First-principles data

| Compound | System | Method | Remark | Ru 3d5/2 core-level binding energy relative to E<sub>F</sub> (calibrated against one experimental peak) [eV] | ΔE<sub>B</sub>(Ru 3d5/2) relative to the substrate line [eV] |
|---|---|---|---|---|---|
| (0001) face of ruthenium with 25% of its hcp hollows filled by oxygen in a 2×2 superstructure | Ru atom (bonded to 10 C) of intact adsorbed (benzene)(1,3-cyclohexadiene)ruthenium, surface coverage 0.99 nm⁻² | PBEsol ΔSCF on r2SCAN+rVV10 geometries | its lab check passed, but had no case like this; less sure for a transition metal in a compound | 279.86 | -0.13 |